Simulation summary

Within r2SCAN, the lanthanum praseodymium aluminum oxide LaPr3Al4O12 (R32, #155) is found to have a shear elastic modulus of 119 GPa and a Young's modulus of 299 GPa. the potassium silver antimonide K2AgSb (Cmcm, #63) was studied in r2SCAN, where its shear elastic modulus equals 10 GPa and its Young's modulus equals 25 GPa. Mn2CoAl intermetallic (F-43m, #216) was studied in r2SCAN, where its shear elastic modulus equals 93 GPa and its Young's modulus equals 215 GPa. the yttrium indium nitride Y4InN3 (P63/mmc, #194) was studied in r2SCAN, where its shear elastic modulus equals 79 GPa and its Young's modulus equals 194 GPa. Within r2SCAN, Mg2PdIn intermetallic (F-43m, #216) is found to have a shear elastic modulus of 20.5 GPa and a Young's modulus of 56.6 GPa. the manganese oxide MnO2 (I4/m, #87) was studied in r2SCAN+U, where its shear elastic modulus equals 51 GPa and its Young's modulus equals 136 GPa. Within r2SCAN, MoNiP (P-62m) is found to have a shear elastic modulus of 101 GPa and a Young's modulus of 268 GPa. Within r2SCAN, the lithium titanium oxide LiTi4O8 (F-43m, #216) is found to have a shear elastic modulus of 76 GPa and a Young's modulus of 192 GPa.